DFT results

Q: What does WC give for TaNbP2 (space group Imm2, no. 44) (shear strain of +3% between the [010] and [100] directions)?
A: The E(ε) − E(0) is 8.887 meV atom⁻¹ and the shearing stress (τ) is 6.057 GPa.

Task: estimate the DFT (r2SCAN) result for cubic BaZrO3 (space group Pm-3m) (+0.75% uniaxial strain along [001]).
Answer: E(ε) − E(0) 0.652 meV atom⁻¹ and stress along the uniaxial loading direction (positive for tension) 2.070 GPa

Q: What does MACE-MPA-0 (machine-learned potential) give for Y2Sc3N5 (space group C2/m) (-1.6% uniaxial strain along [100])?
A: The E(ε) − E(0) is 3.760 meV atom⁻¹ and the stress along the uniaxial loading direction (positive for tension) is -5.755 GPa.

Q: What does DFT (r2SCAN) give for alpha-quartz SiO2 (space group P3221) (+2.4% biaxial strain in the (0001) plane)?
A: The E(ε) − E(0) is 3.071 meV atom⁻¹ and the mean in-plane stress σ∥ (positive = tensile) is 1.952 GPa.